Calculated properties

amorphous InGaZnO4, O atom (bonded to 3 In and 1 Ga; to 2 In and 1 Ga without the defect; 3.05 Å from the defect) at an O vacancy holding one H (charge -1; as H on metal; the missing O was bonded to 3 In; nearest metals In at 1.9 Å, In at 2.0 Å, In at 2.2 Å, Zn at 3.0 Å and In at 3.1 Å) by LAK on r2SCAN geometries (remark: such values missed their lab check; a learned potential made the glass; it may ionize in a larger cell; metals trap two of the electrons, and in HSE06 such forms are almost never as stable as charge +1) => ¹⁷O quadrupole coupling C_Q (eQV_zz/h) 2.40 MHz
a-InGaZnO (In:Ga:Zn = 3:2:1), O atom (bonded to 4 In; 2.70 Å from the defect) at interstitial H (charge -1; as H on metal; nearest metals In at 1.9 Å, In at 1.9 Å, Zn at 2.7 Å, In at 3.2 Å and In at 3.3 Å) by HSE06 on r2SCAN geometries (remark: such values missed their lab check; a learned potential made the glass; usually not the lowest form at this charge) => ¹⁷O quadrupole coupling C_Q (eQV_zz/h) -3.49 MHz
amorphous indium gallium oxide with an atomic In:Ga ratio of 3:1, O atom (bonded to 4 In at 2.07 to 2.30 Å), no defects, quench #1 by HSE06 on r2SCAN geometries (remark: such values missed their lab check; a learned potential made the glass) => ¹⁷O quadrupole coupling C_Q (eQV_zz/h) 3.34 MHz
amorphous In-Ga-Zn oxide (In:Ga:Zn = 1:4:1), O atom (bonded to 1 In and 2 Ga at 1.85 to 2.22 Å), defect-free, quenched sample 1 by r2SCAN with semicore states (remark: such values missed their lab check; a learned potential made the glass) => ¹⁷O quadrupole coupling C_Q (eQV_zz/h) 4.84 MHz
amorphous indium gallium oxide with an atomic In:Ga ratio of 1:2, O atom (bonded to 3 Ga; 2.84 Å from the defect) at an O vacancy holding one H (charge -1; as H on metal; the missing O was bonded to 2 In and 1 Ga; nearest metals Ga at 1.5 Å, In at 2.0 Å, In at 2.4 Å, Ga at 3.0 Å and Ga at 3.4 Å) by HSE06 on r2SCAN geometries (remark: such values missed their lab check; a learned potential made the glass; metals trap two of the electrons, and in HSE06 such forms are almost never as stable as charge +1) => ¹⁷O quadrupole coupling C_Q (eQV_zz/h) 6.36 MHz
a-InGaZnO (In:Ga:Zn = 4:1:1), O atom (bonded to 3 In and 1 Zn; 2.81 Å from the defect) at an O vacancy holding one H (charge -1; as H on metal; the missing O was bonded to 3 In and 1 Zn; nearest metals Zn at 1.6 Å, In at 2.1 Å, In at 2.2 Å, In at 3.6 Å and In at 3.7 Å) by DFT (r2SCAN) (remark: such values missed their lab check; a learned potential made the glass; it may ionize in a larger cell; metals trap two of the electrons, and in HSE06 such forms are almost never as stable as charge +1; includes a lasting rearrangement of the glass) => ¹⁷O quadrupole coupling C_Q (eQV_zz/h) 4.44 MHz, EFG asymmetry parameter η 0.19
a-InGaZnO (In:Ga:Zn = 5:1:3), O atom (bonded to 1 In, 1 Ga and 1 Zn at 1.82 to 2.16 Å), no defects, quench #1 by HSE06 on r2SCAN geometries (remark: such values missed their lab check; a learned potential made the glass) => ¹⁷O quadrupole coupling C_Q (eQV_zz/h) 5.71 MHz
amorphous gallium zinc oxide with an atomic Ga:Zn ratio of 1:5, O atom (bonded to 5 Zn; 3.92 Å from the defect) at an O vacancy holding one H (charge +1; as H on metal; the missing O was bonded to 4 Zn; nearest metals Zn at 1.7 Å, Zn at 2.1 Å, Zn at 2.8 Å, Zn at 3.2 Å and Zn at 3.6 Å) by HSE06 on r2SCAN geometries (remark: such values missed their lab check; a learned potential made the glass; includes a lasting rearrangement of the glass; the sign means little, as η is near 1) => ¹⁷O quadrupole coupling C_Q (eQV_zz/h) 1.59 MHz
a-InGaZnO (In:Ga:Zn = 2:1:2), O atom (bonded to 1 In and 3 Zn; 3.02 Å from the defect) at interstitial H (charge -1; as H on metal; nearest metals Zn at 1.6 Å, In at 2.0 Å, Zn at 2.8 Å, Zn at 3.5 Å and Zn at 3.6 Å) by LAK on r2SCAN geometries (remark: such values missed their lab check; a learned potential made the glass; usually not the lowest form at this charge) => ¹⁷O quadrupole coupling C_Q (eQV_zz/h) 1.24 MHz
a-InGaZnO (In:Ga:Zn = 4:2:3), O atom (bonded to 2 In and 1 Ga; 2.64 Å from the defect) at interstitial H (charge -1; as a hydroxyl; nearest metals In at 2.6 Å, In at 2.7 Å, In at 3.0 Å, Zn at 3.0 Å and In at 3.2 Å) by LAK on r2SCAN geometries (remark: such values missed their lab check; a learned potential made the glass; metals trap two of the electrons, and in HSE06 such forms are almost never as stable as charge +1) => ¹⁷O quadrupole coupling C_Q (eQV_zz/h) 5.31 MHz
amorphous In-Ga oxide (In:Ga = 1:5), O atom (bonded to 1 In and 2 Ga; to 1 In and 3 Ga without the defect; 2.72 Å from the defect) at an O vacancy (charge +2; the missing O was bonded to 2 In and 2 Ga; nearest metals Ga at 2.0 Å, In at 2.4 Å, In at 3.0 Å, Ga at 3.1 Å and In at 3.3 Å) by HSE06 on r2SCAN geometries (remark: such values missed their lab check; a learned potential made the glass; includes a lasting rearrangement of the glass) => ¹⁷O quadrupole coupling C_Q (eQV_zz/h) -4.61 MHz
amorphous indium zinc oxide with an atomic In:Zn ratio of 5:1, O atom (bonded to 4 In; 3.87 Å from the defect) at interstitial H (charge +1; as a hydroxyl; nearest metals In at 2.6 Å, In at 2.7 Å, In at 2.7 Å, In at 2.8 Å and In at 3.0 Å) by DFT (r2SCAN) (remark: such values missed their lab check; a learned potential made the glass) => ¹⁷O quadrupole coupling C_Q (eQV_zz/h) 3.02 MHz, EFG asymmetry parameter η 0.57